compound & symmetry & case & experimental value & method & result \\
\hline
cotunnite HfO$_{2}$ & - & - & HfO2 (phase not stated): density 10.2 g/cm³ & DFT (r2SCAN) & lattice constant a 5.518 Å; lattice constant b 3.300 Å; lattice constant c 6.439 Å; density 11.92 g/cm³; mean distance to the nearest neighbour 2.128 Å; shortest distance between two atoms 2.119 Å \\
HfSiO$_{4}$ & Cmmm, #65 & neutral hydrogen interstitial, 24-atom cell, from the pure elements & - & MACE-MPA-0 (machine-learned potential) & formation energy 0.09 eV \\